Calculated properties

When Nb2PdS3Se3 (Cm, no. 8) (+0.8% strain applied along the [010] axis) is calculated with vdW-DF2, the average volume per atom is 23.6 Å³/atom.
When AgCl2Cu (R3m, no. 160) (at a pressure of 6 GPa) is calculated with PET-OMAD-S (machine-learned potential), the average volume per atom is 18.5 Å³/atom.